DFT results

[r2SCAN meta-GGA] non-crystalline InGaZnO4, O atom (bonded to 1 In, 1 Ga and 2 Zn; 3.62 Å from the defect) at an O vacancy (charge +2; the missing O was bonded to 2 Ga and 1 Zn; nearest metals Ga at 1.6 Å, Zn at 1.9 Å, Zn at 2.5 Å, Ga at 2.8 Å and Zn at 3.1 Å) (remark: not checked against measurements; a learned potential made the glass; includes a lasting rearrangement of the glass; without the cell's charged background, about 0.2 eV higher per unit of positive charge; with the core hole its sign may differ): initial-state ΔBE(O 1s) vs. the O mean in the defect-free film = -0.07 eV, O 1s binding energy shift in the initial-state approximation, relative to the same atom without the defect = -0.58 eV